Computed values

compound  space group  method  volume [Å³ per atom]
Bi4TaV3O16  C2  r2SCAN+U  13